First-principles data

Formula, Symmetry, Case, Functional, Remark, Result
MnRu3, "P63/mmc, No. 194", (10-13) surface, r2SCAN, -, work function Φ 4.4 eV
HfMnSn2, "Cmmm, No. 65", -, r2SCAN, -, mass density 8.96 g cm⁻³; E_compound − E_competing phases 165 meV/atom; cohesive energy 4.09 eV/atom; DOS at the Fermi level 0.52 per eV per atom
CoPd4Sb2, "P63cm, No. 185", -, r2SCAN+rVV10, -, formation enthalpy -0.3 eV/atom
MnFe8, "I4/mmm, No. 139", (301) surface, r2SCAN, -, work function Φ 4.7 eV
LiFeP2O7, "C2, No. 5", (110) surface, r2SCAN+U, may be polar, surface energy σ 1.0 J/m²
LaPd2VO6, "P-1, No. 2", -, r2SCAN, -, calculated E_gap 0.6 eV
Ba2BiSbO6, R-3, -, AFQMC on cohesion (with the RPA's size correction), -, auxiliary-field QMC cohesive energy E_coh 4.83 eV/atom; ratio of the correlation contribution to the total cohesive energy 49 %
CaCeBiAuO6, Pm, -, r2SCAN, -, volume 14 A^3/atom